Computed values

NbPd$_2$Al intermetallic (P4/mmm, tetragonal), Si$_{Al}$, 1/8 substitution by MS-B86bl (remark: doubtful: the average over energy may be far from the value at the Fermi level itself, and can even change the other way) => density of electronic states g(E) within roughly 0.4 eV on either side of the Fermi level 0.605 states/eV per atom
ZrPtSSe$_3$ (Pm, monoclinic) by r2SCAN+D3(BJ) => harmonic average of the effective mass of holes over crystal directions 0.522 mₑ
Ba$_2$SiO$_2$S$_2$(0 1 0) slab (P2$_1$/m, monoclinic), 15.1 Å thick film by LDA => E$_{vac}$ − E$_{CBM}$ 2.44 eV
CoCu$_2$Al intermetallic (R3m, rhombohedral), (11-20) surface plane, 5.2 Å thick film by PBEsol => total magnetic moment per atom 0.32 μB/atom
SbTeCl (P3m1, trigonal), neutral V$_{Cl}$, 27-atom host supercell, chemical potentials taken from the elemental phases by PET-OMat-S+D3(BJ) (machine-learned potential) => E$_{form}$ 2.33 eV
Co$_2$NiAu$_6$Ga$_6$ intermetallic (R3, rhombohedral) by HSE06 (remark: doubtful: it includes the strain energy of another functional's geometry) => heat of formation 0.02 eV per atom
InGa3As3Sb (Pm), neutral As vacancy (next to 3 Ga and 1 In), 32-atom cell by r2SCAN => average outward movement of the atoms coordinating the defect site -0.176 Å, maximum host-atom displacement 1.017 Å
α-UH2O4, Pu replacing U, 1/8 substitution by PBEsol => substitution energy E$_{sub}$ 1.56 eV
alpha-NiMoO$_4$ (C2/m, monoclinic), Ti$_{Mo}$ (site 1 of 2), 1/4 substitution by r2SCAN => substitution energy E$_{sub}$ -0.01 eV
zirconium rhodium arsenide (ZrRhAs) (F-43m, cubic), (1 1 0) surface plane, 4.3 Å thick film by r2SCAN => E$_{vac}$ − E$_{CBM}$ 3.47 eV
V$_2$WSi$_3$Ge$_3$ (C2, monoclinic) by vdW-DF3-opt1 (remark: doubtful: it includes the strain energy of another functional's geometry) => heat of formation -0.23 eV per atom
lead bismuth sulfide (PbBi$_2$S$_4$) (R-3m, rhombohedral), 2D sheet, 2-layer by HSE06 => calculated band gap E$_g$ 1.46 eV